{"compound": "β-brass (CuZn)", "space_group": "Pm-3m", "system": "at 12 GPa", "method": "GGA-PBEsol", "e-ph coupling constant": 0.246, "electronic mean free path ℓ at 300 K [nm]": 21.34}
{"compound": "CsCl-type AlCo", "method": "r²SCAN", "e-ph coupling constant": 0.056, "electronic mean free path ℓ at 300 K [nm]": 86.03}
{"compound": "TaMo", "space_group": "Pm-3m", "method": "GGA-PBEsol", "e-ph coupling constant": 0.256, "electronic mean free path ℓ at 300 K [nm]": 17.02}
{"compound": "fluorite-type LuH2", "method": "GGA-PBEsol", "e-ph coupling constant": 0.271, "electronic mean free path ℓ at 300 K [nm]": 11.77}
{"compound": "HfOs", "space_group": "Pm-3m", "method": "GGA-PBEsol", "e-ph coupling constant": 0.087, "electronic mean free path ℓ at 300 K [nm]": 69.78}
{"compound": "Al", "system": "pressurized to 15 GPa", "method": "GGA-PBEsol", "e-ph coupling constant": 0.268, "electronic mean free path ℓ at 300 K [nm]": 39.33, "expt.": "Al (fcc, Fm-3m) at ambient pressure: electron–phonon coupling constant = 0.381 (tunnelling spectroscopy)"}
{"compound": "Cu", "method": "r²SCAN", "e-ph coupling constant": 0.125, "electronic mean free path ℓ at 300 K [nm]": 39.82, "expt.": "electron–phonon coupling constant = 0.08 (femtosecond pump-probe reflectivity)"}
{"compound": "TiHf2C3", "space_group": "P-3m1", "method": "GGA-PBEsol", "remark": "doubtful: the k-mesh, or the interpolation on it, may be too coarse", "e-ph coupling constant": 0.212}
{"compound": "Mo", "space_group": "Im-3m", "system": "at 15 GPa", "method": "r²SCAN", "e-ph coupling constant": 0.403, "electronic mean free path ℓ at 300 K [nm]": 14.59, "expt.": "Mo (bcc, Im-3m) at ambient pressure: electron–phonon coupling constant = 0.41 (by McMillan's formula, from McMillan equation with mu* = 0.13)"}
{"compound": "fcc Li", "system": "(110) biaxial strain, ε = +2.4%", "method": "GGA-PBEsol", "e-ph coupling constant": 0.347, "electronic mean free path ℓ at 300 K [nm]": 11.33, "expt.": "unstrained Li (phase not stated): electron–phonon coupling constant = 0.4 (recommended thermodynamic lambda)"}
{"compound": "L12 AlZr3", "system": "pressurized to 2 GPa", "method": "r²SCAN", "e-ph coupling constant": 0.438, "electronic mean free path ℓ at 300 K [nm]": 4.523}
{"compound": "L12 Al3Li", "method": "GGA-PBEsol", "e-ph coupling constant": 0.374, "electronic mean free path ℓ at 300 K [nm]": 17.77}
{"compound": "B2 YZn", "space_group": "Pm-3m", "method": "GGA-PBEsol", "e-ph coupling constant": 0.781, "electronic mean free path ℓ at 300 K [nm]": 1.961}
{"compound": "fcc Hf", "method": "GGA-PBEsol", "remark": "doubtful", "e-ph coupling constant": 1.095, "expt.": "Hf (P63/mmc): electron–phonon coupling constant = 0.34 (by McMillan's formula, from Tc and Debye temperature, mu* = 0.13)"}
{"compound": "ordered W0.5Mo0.5C", "space_group": "Imm2", "method": "GGA-PBEsol", "e-ph coupling constant": 0.164, "electronic mean free path ℓ at 300 K [nm]": 23.48}
{"compound": "CaGe", "space_group": "Cmcm", "method": "GGA-PBEsol", "e-ph coupling constant": 0.296, "electronic mean free path ℓ at 300 K [nm]": 8.305}